Simulation summary

Within RPBE-D3//r2SCAN+rVV10, SiMe3(NHSiMe3) adsorbed on Ge(100)-(2×1), with one Cl on each dimer atom (not dissociated, surface concentration 0.78E14 cm-2) (remark: not checked against measurements) is found to have an adsorption energy (negative if bound) of -0.47 eV.
Within RPBE-D3//r2SCAN+rVV10, WF$_6$ bound to hydroxylated α-Al$_2$O$_3$(0001), areal density of bridging OH 15.3/nm² (not dissociated, surface concentration 0.73E14 cm-2) (remark: not checked against measurements; a bond of the surface opens) is found to have an adsorption energy (negative if bound) of -0.45 eV.
atomic Br adsorbed on Si-terminated tetragonal WSi2(112) was studied in r2SCAN+rVV10//rev-vdW-DF2 (remark: the same calculation in rev-vdW-DF2 missed its lab check), where its adsorption energy E$_{ads}$ (negative = bound) equals -3.42 eV and its E$_{form}$ using HBr gas and H$_2$ gas as references equals -1.73 eV.
Hf(NMe2)4 adsorbed on bare β-Ga2O3(010) (coverage 0.73 per nm², intact) was studied in ωB97M-V//r2SCAN+rVV10 (remark: not checked against measurements; partly dissociated, with a bond stretched by over 18%; the surface is metastable, as it has a lower form; a bond of the surface opens), where its adsorption energy (negative if bound) equals -5.90 eV.
atomic F adsorbed on GaN(0001), with NH$_2$ on three in four of the top Ga atoms and NH$_3$ on the rest (coverage of 0.95 nm⁻²) was studied in r2SCAN+rVV10 (remark: not checked against measurements; the slab has an unscreened polarization field; at best metastable, as a reacted form is lower in r2SCAN+rVV10), where its adsorption energy (negative if bound) equals -2.11 eV and its binding energy relative to ½ F$_2$ (negative = more stable than ½ F$_2$) equals -1.25 eV.
DMATMS adsorbed on the bare Rh(111) surface (not dissociated, surface concentration 1.01E14 cm-2) was studied in r2SCAN+rVV10 (remark: this method missed its lab check), where its adsorption energy (negative if bound) equals -1.54 eV.
atomic N adsorbed on chlorinated monoclinic HfO2(-111), with 2.3 terminal Cl and 6.9 bridging Cl per nm² (coverage 0.76 per nm²) was studied in rev-vdW-DF2//r2SCAN+rVV10 (remark: not checked against measurements; at best metastable, as a reacted form is lower in r2SCAN+rVV10), where its adsorption energy (negative if bound) equals -1.21 eV and its binding energy relative to ½ N$_2$ (negative = more stable than ½ N$_2$) equals 3.95 eV.
NMe3 adsorbed on amorphous SiO2 with 4.1 Si-CH3 per nm² (coverage 0.69 per nm², intact) was studied in r2SCAN+rVV10 (remark: not checked against measurements; one small patch, and a learned potential made the glass), where its adsorption energy (negative if bound) equals -0.52 eV.
Within ωB97M-V//r2SCAN+rVV10, atomic O adsorbed on a free monolayer of MoS2, with one top S in 16 missing (coverage of 0.72 nm⁻²) (remark: not checked against measurements) is found to have an adsorption energy (negative if bound) of -7.15 eV and a binding energy relative to ½ O$_2$ (negative = more stable than ½ O$_2$) of -4.47 eV.
Within ωB97M-V//r2SCAN+rVV10, Me3Al on the unpassivated InP(110) surface (not dissociated, surface concentration 0.68E14 cm-2) (remark: the same calculation in r2SCAN+rVV10 missed its lab check; counts from the monomer, though the vapour can be largely dimers) is found to have an adsorption energy (negative if bound) of -1.39 eV.
Within RPBE, methanol adsorbed on clean Mo(110) (not dissociated, surface concentration 0.89E14 cm-2) (remark: the same calculation in r2SCAN+rVV10 missed its lab check; at best metastable, as a reacted form is lower in r2SCAN+rVV10) is found to have an adsorption energy (negative if bound) of -0.31 eV.
C2H4 adsorbed on Si-terminated NiSi2(111) was studied in RPBE//rev-vdW-DF2 (remark: the same calculation in rev-vdW-DF2 missed its lab check), where its adsorption energy E$_{ads}$ (negative = bound) equals -0.57 eV and its E$_{form}$ using CH$_4$ gas and H$_2$ gas as references equals 1.86 eV.
Within r2SCAN+rVV10, Ti(NMe2)4 adsorbed on bare C54-TiSi2(001) (not dissociated, surface concentration 0.64E14 cm-2) (remark: not checked against measurements; partly dissociated, with a bond stretched by over 18%; the thin slab distorts; the surface is metastable, as it has a lower form) is found to have an adsorption energy (negative if bound) of -2.95 eV.
Within HSE06-D3//r2SCAN+rVV10, HfI4 adsorbed on bare Cu2O(111) (coverage 0.81 per nm², intact) (remark: not checked against measurements; partly dissociated, with a bond stretched by over 18%; the surface is metastable, as it has a lower form; at best metastable, as a reacted form is lower in r2SCAN+rVV10; a bond of the surface opens) is found to have an adsorption energy (negative if bound) of -5.56 eV.
CO adsorbate on the (110) face of fluorinated rutile SnO$_2$, 4.7 terminal F/nm² and 4.7 bridging F/nm² (not dissociated, surface concentration 0.78E14 cm-2) was studied in r2SCAN+rVV10 (remark: not checked against measurements; depends on the slab's thickness), where its adsorption energy (negative if bound) equals -0.22 eV.
Within rev-vdW-DF2, TiCl$_4$ adsorbed on Pt(111)-(2×2)-O with 0.25 ML O in fcc hollows (not dissociated, surface concentration 0.94E14 cm-2) (remark: not checked against measurements; a bond of the surface opens) is found to have an adsorption energy (negative if bound) of -1.81 eV.
SiHCl$_3$ adsorbed on Si-terminated PtSi(011) (axes b < a < c) was studied in optB88-vdW//rev-vdW-DF2 (remark: the same calculation in rev-vdW-DF2 missed its lab check), where its adsorption energy E$_{ads}$ (negative = bound) equals -0.49 eV and its formation energy referenced to gas-phase HCl, SiH$_4$ and H$_2$ equals -2.99 eV.
Within RPBE-D3//r2SCAN+rVV10, SiH$_2$I$_2$ adsorbed on OH-terminated 4H-SiC(0001), with one OH on each top Si atom (not dissociated, surface concentration 1.02E14 cm-2) (remark: not checked against measurements; an idealized termination) is found to have an adsorption energy (negative if bound) of -0.39 eV.
tricarbonyl(1,3-cyclohexadiene)ruthenium adsorbed on bare TiN(100) (not dissociated, surface concentration 0.86E14 cm-2) was studied in vdW-DF2 (remark: the same calculation in r2SCAN+rVV10 missed its lab check), where its adsorption energy (negative if bound) equals -0.87 eV.
Within rev-vdW-DF2, SiCl$_4$(ads) on (Ni,Si)-terminated NiSi(111) (Si precoverage = 2.6 atoms/nm²) (1.16 nm² of surface per periodic cell) (remark: this method missed its lab check on clean surfaces) is found to have an adsorption energy E$_{ads}$ (negative = bound) of -0.42 eV and a change in adsorption energy relative to the clean surface (positive = weaker binding) of -0.01 eV.
HN(CH$_3$)$_2$/Co(0001) was studied in r2SCAN+rVV10//rev-vdW-DF2 (remark: the same calculation in rev-vdW-DF2 missed its lab check), where its adsorption energy E$_{ads}$ (negative = bound) equals -1.24 eV and its formation energy referenced to gas-phase CH$_4$, NH$_3$ and H$_2$ equals 0.87 eV.
adsorbed BF$_3$ on bare Ru(0001) (not dissociated, surface concentration 0.99E14 cm-2) was studied in rev-vdW-DF2 (remark: the same calculation in r2SCAN+rVV10 missed its lab check), where its adsorption energy (negative if bound) equals -0.08 eV.
Within RPBE-D3//r2SCAN+rVV10, hexafluorobutadiene adsorbed on bare monoclinic ZrO2(-111) (not dissociated, surface concentration 0.75E14 cm-2) (remark: not checked against measurements; at best metastable, as a reacted form is lower in r2SCAN+rVV10) is found to have an adsorption energy (negative if bound) of -0.88 eV.
Within r2SCAN+rVV10//rev-vdW-DF2, WO$_2$/W(110) (remark: the same calculation in rev-vdW-DF2 missed its lab check) is found to have an adsorption energy E$_{ads}$ (negative = bound) of -6.92 eV and a formation energy relative to W(s), H$_2$O(g) and H$_2$(g) of -2.13 eV.